Ca2Pb3O8 in C2/m | r²SCAN | ρ$_{calc}$: 6.947 g/cm3 | average nearest-neighbor distance: 2.195 Å | unit-cell edge length a: 11.55 Å | lattice constant b: 6.624 Å | c-axis length: 5.554 Å | lattice angle β of the conventional cell: 111.0 deg
trigonal InGaBi$_2$ in P3m1, #156 | r²SCAN | ρ$_{calc}$: 7.082 g/cm3 | average nearest-neighbor distance: 2.816 Å | unit-cell edge length a: 4.649 Å | c-axis length: 22.64 Å | average of the 4 shortest interatomic distances from the Bi site: 2.843 Å
monoclinic Sn$_4$S$_5$Se$_3$ in Pm, #6 | r2SCAN+D3(BJ) | ρ$_{calc}$: 4.966 g/cm3 | average nearest-neighbor distance: 2.604 Å | unit-cell edge length a: 6.439 Å | lattice constant b: 3.723 Å | c-axis length: 12.16 Å | lattice angle β of the conventional cell: 90.34 deg
HfSnTe4 in I-4 | r²SCAN | ρ$_{calc}$: 5.569 g/cm3 | average nearest-neighbor distance: 2.746 Å | unit-cell edge length a: 6.412 Å | c-axis length: 11.71 Å | average of the 4 shortest interatomic distances from the Hf site: 2.739 Å
trigonal KScS$_2$ in P$\bar{3}$m1, #164 | r²SCAN | ρ$_{calc}$: 2.644 g/cm3 | average nearest-neighbor distance: 2.755 Å | unit-cell edge length a: 3.803 Å | c-axis length: 7.431 Å | average of the 6 shortest interatomic distances from the Sc site: 2.615 Å
Pb3SnSe2S2 in C2/m | r²SCAN | ρ$_{calc}$: 7.266 g/cm3 | average nearest-neighbor distance: 2.984 Å | unit-cell edge length a: 14.17 Å | lattice constant b: 4.270 Å | c-axis length: 7.384 Å | lattice angle β of the conventional cell: 99.97 deg
tetragonal HfZn in P4/mmm, #123 | r²SCAN | ρ$_{calc}$: 11.49 g/cm3 | average nearest-neighbor distance: 2.840 Å | unit-cell edge length a: 3.277 Å | c-axis length: 3.283 Å | average of the 12 shortest interatomic distances from the Hf site: 2.985 Å
tetragonal CaRhNiGa$_2$ in I$\bar{4}$m2, #119 | r²SCAN | ρ$_{calc}$: 6.547 g/cm3 | average nearest-neighbor distance: 2.561 Å | unit-cell edge length a: 4.079 Å | c-axis length: 10.40 Å | average of the 4 shortest interatomic distances from the Rh site: 2.409 Å
monoclinic K$_3$RbAu$_2$Sb$_2$ in Pm, #6 | PBEsol | ρ$_{calc}$: 5.182 g/cm3 | average nearest-neighbor distance: 3.100 Å | unit-cell edge length a: 6.447 Å | lattice constant b: 6.487 Å | c-axis length: 6.727 Å | lattice angle β of the conventional cell: 106.8 deg
CaScS2 in P63/mmc | r²SCAN | ρ$_{calc}$: 3.085 g/cm3 | average nearest-neighbor distance: 2.677 Å | unit-cell edge length a: 3.777 Å | c-axis length: 12.99 Å | average of the 6 shortest interatomic distances from the Sc site: 2.631 Å
cubic Ba$_3$BiO in Pm$\bar{3}$m, #221 | r²SCAN | ρ$_{calc}$: 6.558 g/cm3 | average nearest-neighbor distance: 2.947 Å | unit-cell edge length a: 5.443 Å | average of the 12 shortest interatomic distances from the Bi site: 3.849 Å
trigonal Hf$_3$PtZn$_2$ in P$\bar{3}$m1, #164 | r²SCAN | ρ$_{calc}$: 13.31 g/cm3 | average nearest-neighbor distance: 2.813 Å | unit-cell edge length a: 4.680 Å | c-axis length: 5.667 Å | mean radius of the first coordination shell around the hafnium site: 3.004 Å
tetragonal Sr$_2$Ca$_2$Ru$_4$SiGe$_3$ in I4mm, #107 | r²SCAN | ρ$_{calc}$: 5.755 g/cm3 | average nearest-neighbor distance: 2.638 Å | unit-cell edge length a: 6.129 Å | c-axis length: 13.91 Å | mean separation ⟨d⟩ between germanium and its 4 closest neighbors: 2.492 Å | mean separation ⟨d⟩ between silicon and its 4 closest neighbors: 2.377 Å
tetragonal ScYInGa in P4mm, #99 | r²SCAN | ρ$_{calc}$: 5.876 g/cm3 | average nearest-neighbor distance: 3.007 Å | unit-cell edge length a: 3.530 Å | c-axis length: 7.222 Å | average of the 14 shortest interatomic distances from the Sc site: 3.238 Å
rock-salt ScSe, +0.75% equibiaxial strain in (110) | r²SCAN | ρ$_{calc}$: 5.010 g/cm3 | average nearest-neighbor distance: 2.733 Å | shortest Se nearest-neighbour distance: 2.733 Å | distance from selenium to the furthest atom in its first coordination sphere: 2.751 Å | lattice strain perpendicular to the (110) planes: -0.580 %
rhombohedral ScMnFe$_3$Co in R3m, #160 | r²SCAN | ρ$_{calc}$: 6.625 g/cm3 | average nearest-neighbor distance: 2.556 Å | unit-cell edge length a: 4.901 Å | c-axis length: 11.80 Å | mean separation ⟨d⟩ between iron and its 6 closest neighbors: 2.441 Å | mean separation ⟨d⟩ between cobalt and its 6 closest neighbors: 2.422 Å
LuAl2GaN4 in Pmm2 | r²SCAN | ρ$_{calc}$: 6.111 g/cm3 | average nearest-neighbor distance: 1.949 Å | unit-cell edge length a: 3.238 Å | lattice constant b: 6.545 Å | c-axis length: 4.547 Å | average of the 4 shortest interatomic distances from the Lu site: 2.156 Å
monoclinic CaLaZnTaO$_6$ in Cm, #8 | PBEsol | ρ$_{calc}$: 7.029 g/cm3 | average nearest-neighbor distance: 2.055 Å | unit-cell edge length a: 9.691 Å | lattice constant b: 5.562 Å | c-axis length: 5.581 Å | lattice angle β of the conventional cell: 125.0 deg
cubic Au$_7$Sn in Fm$\bar{3}$m, #225 | r²SCAN | ρ$_{calc}$: 17.09 g/cm3 | average nearest-neighbor distance: 2.952 Å | unit-cell edge length a: 8.349 Å | average of the 12 shortest interatomic distances from the Au site: 2.952 Å
Fr2AsIBr4 in I4mm, tetragonal | r²SCAN | ρ$_{calc}$: 4.580 g/cm3 | average nearest-neighbor distance: 2.956 Å | unit-cell edge length a: 8.334 Å | c-axis length: 10.10 Å | average of the 5 shortest interatomic distances from the As site: 2.656 Å
hexagonal Zr$_2$PdN in P6$_3$/mmc, #194 | r²SCAN | ρ$_{calc}$: 7.992 g/cm3 | average nearest-neighbor distance: 2.421 Å | unit-cell edge length a: 3.238 Å | c-axis length: 13.86 Å | average of the 3 shortest interatomic distances from the Zr site: 2.273 Å
tetragonal Au$_8$Al in I4/mmm, #139 | r²SCAN | ρ$_{calc}$: 17.19 g/cm3 | average nearest-neighbor distance: 2.831 Å | unit-cell edge length a: 8.681 Å | c-axis length: 4.108 Å | average of the 12 shortest interatomic distances from the Au site: 2.903 Å
tetragonal Cs$_2$Sr$_2$SbAs in P4mm, #99 | r²SCAN | ρ$_{calc}$: 3.919 g/cm3 | average nearest-neighbor distance: 3.390 Å | unit-cell edge length a: 5.594 Å | c-axis length: 8.635 Å | average of the 4 shortest interatomic distances from the Sb site: 3.316 Å
rhombohedral Sc$_2$CaSnO$_6$ in R3, #146 | r²SCAN | ρ$_{calc}$: 4.604 g/cm3 | average nearest-neighbor distance: 2.074 Å | unit-cell edge length a: 5.447 Å | c-axis length: 14.52 Å | average of the 6 shortest interatomic distances from the Ca site: 2.364 Å